Calculated properties

At the DFT-PBEsol level, ScZnInO<sub>4</sub> (R3m, #160) (biaxial ε<sub>∥</sub> = +2%, (0001) plane) shows a min. optical phonon freq. at Γ (imag. as negative) of 80.09 cm^-1, an orientationally averaged electronic relative permittivity ε<sub>r</sub>,∞ of 4.740 and a directionally averaged long-wavelength refractive index of 2.177.

At the GLLB-SC level, rock-salt RbF (Fm-3m) (-3% biaxial strain in the (110) plane) shows a m<sub>e</sub>* of 0.53 m_0.

At the PBE+D3(BJ) level, Cd4S2SeTe (Pm) (at 1 GPa) shows a theoretical direct band gap of 0.285 eV.

At the rigid-ion Morse (force field) level, Mg<sub>2</sub>TiSnO<sub>6</sub> (R3, #146) shows a volume of 11.0 Å³ per atom.

At the DFT-PBEsol level, a sheet of LiBiBr4 (+1% biaxial strain in its plane) shows an electron affinity (EA) of 4.58 eV.

According to DFT-PBEsol, PtCoOSe (R3m, #160) has a volume of 13.5 Å³ per atom.

According to PBE+U, IrMn<sub>3</sub>F<sub>12</sub> (Im-3m, #229) has a largest local spin magnetic moment μ<sub>spin</sub> of 4.260 μ_B.

According to DFT-PBE, PbCaRu<sub>2</sub>O<sub>6</sub> (I-42m, #121) has a total magnetic moment per atom of 0.05 μB/atom.

According to MACE-MPA-0 (machine-learned potential), PbAl<sub>2</sub>HfO<sub>6</sub> (Imm2, #44) has a volume of 11.0 Å³ per atom.

At the DFT-PBEsol level, ordered GaP<sub>0.4</sub>As<sub>0.6</sub> (R3m, #160) shows a formation energy of -0.34 eV per atom.

According to r2SCANh, anatase titania (I4<sub>1</sub>/amd, #141) has a theoretical band gap of 3.38 eV. In experiments on it, the band gap is 3.3 eV (anatase, approximate value).

At the DFT-PBE level, Sr2Cu2SiGe (Pmm2) (+2% biaxial strain in the (001) plane) shows a density of states within about 0.2 eV of the Fermi energy of 0.504 states/eV per atom.

According to HSEsol, zinc arsenide (Zn<sub>3</sub>As<sub>2</sub>) (P4<sub>2</sub>/nmc, #137) (lattice parameters set to Zn<sub>3</sub>P<sub>2</sub> values) (remark: doubtful: a control may not isolate what it is meant to, or may not be quite as described) has a theoretical band gap of 0.68 eV. As measured, unstrained Zn3As2 (tetragonal) has a band gap of 0.93 eV (300 K).

At the DFT (LDA) level, NiAgIn<sub>3</sub> (P3m1, #156) shows a theoretical band gap of 0.00 eV.

At the DFT-PBEsol level, ordered Ga<sub>0.25</sub>Al<sub>0.75</sub>N (Pm, #6) (biaxial ε<sub>∥</sub> = -2%, (010) plane) shows a static dielectric constant κ of 8.9.

According to PBE+D3(BJ), SrPbSiGeO<sub>6</sub> (Pmmm, #47) (biaxial ε<sub>∥</sub> = +1.5%, (001) plane) has a theoretical band gap of 0.00 eV.

At the DFT (r2SCAN) level, boron arsenate (BAsO<sub>4</sub>) (P3<sub>1</sub>21, #152) (lattice parameters set to BPO<sub>4</sub> values) shows a theoretical direct band gap of 5.444 eV.

At the PET-OMat-S (machine-learned potential) level, TaNbV<sub>2</sub>N<sub>4</sub> (Pm, #6) (remark: without LO-TO splitting) shows a top zone-centre optical mode of 708 cm^-1.

According to MACE-MPA-0 (machine-learned potential), a sheet of CaH2O2 (remark: without LO-TO splitting) has a top zone-centre optical mode of 3823 cm^-1.

According to HSE06@PBE, HfZr3O8 (Pmm2) (-0.8% biaxial strain in the (100) plane) has a theoretical direct band gap of 6.203 eV.

At the DFT-PBEsol level, ordered ZnS<sub>0.75</sub>Se<sub>0.25</sub> (Pm, #6) (uniaxial [001] strain of -0.75%) shows a theoretical direct band gap of 1.787 eV.

At the PBE+D3(BJ) level, Bi<sub>2</sub>Sb<sub>2</sub>S<sub>3</sub>Te<sub>3</sub> (Cm, #8) (biaxial ε<sub>∥</sub> = +2%, (010) plane) shows a volume of 29.4 Å³ per atom.

At the HSE06@PBE level, Sn2Pt2S7Se (Cm) (-3% uniaxial strain along [010]) shows a theoretical direct band gap of 1.611 eV.

According to rigid-ion Morse (force field), Mg<sub>2</sub>ZrGeO<sub>6</sub> (R3, #146) has a volume of 10.9 Å³ per atom.